BSSe2Tl3 (P21/m, #11)
functional: MPB, on r²SCAN+rVV10 with the gap of HSE06
minimum pitch between two waveguides at 1550 nm: 1159 nm

zinc-blende germanium carbide
functional: MPB, on r²SCAN with the gap of HSE06
minimum pitch between two waveguides at 1550 nm: 1501 nm

Ga2SSi (I-42d, #122)
functional: MPB, on r²SCAN with the gap of HSE06
minimum pitch between two waveguides at 1550 nm: 1125 nm

GeLiSbSe3 (P1, #1), gap: G0W0, wavelength: 1550, height: 310
functional: MPB, on r²SCAN+rVV10 with the gap of G0W0@r²SCAN
minimum pitch between two waveguides at 1550 nm: 660 nm